First-principles data

formula & case & theory & remark & E(+1/0) − E_V, with E_V of Al0.25Ga0.75N [eV] & (+1/0) charge transition level below the CBM of Al0.25Ga0.75N [eV] & (+1/0) charge transition level above the a-Al2O3 VBM [eV] & separation between the amorphous Al2O3 conduction-band edge and the +1/0 trap level, E_C − E_t [eV] \\
\hline
interface-adjacent H interstitial in the Al2O3/Al0.25Ga0.75N(0001) heterostructure & a-Al2O3/Al0.25Ga0.75N(0001) (Ga face) interface 1, 5.1 Å into the a-Al2O3, 1 O bonded at q = +1, 2 Al bonded at q = -1 & HSE06 hybrid DFT & one site in one model; one charge is only metastable; the H stays a proton, with its electrons on the stack's own atoms; this method missed its lab check & 4.95 & -1.23 & 5.57 & -0.14 \\